Computed values

The Pt_Sb defect in antimonselite (antimony selenide) (Wyckoff 4c, CN = 6 (Se), d_avg = 2.95 Å) was studied in r²SCAN+rVV10, where its shortest Pt–Se bond length, q = +3 equals 2.44 Å, its distance of the Pt atom from the lattice site, charge +3 equals 0.64 Å, its shortest Pt–Se bond length, q = +1 equals 2.48 Å, its distance of the Pt atom from the lattice site, charge +1 equals 0.18 Å, its shortest Pt–Se bond length, q = -1 equals 2.43 Å and its distance of the Pt atom from the lattice site, charge -1 equals 1.17 Å.

Within DD-RSH-CAM, Pt on Zn's site in zinc-blende ZnSe (space group F-43m) is found to have a shortest Pt–Se bond length, q = -2 of 2.38 Å and a distance of the Pt atom from the lattice site, charge -2 of 1.19 Å.

Within DD-RSH-CAM, Pt on Zn's site in MgZn3Se4 (space group P-43m) (an ordered alloy) is found to have a shortest Pt–Se bond length, q = -2 of 2.40 Å and a distance of the Pt atom from the lattice site, charge -2 of 1.09 Å.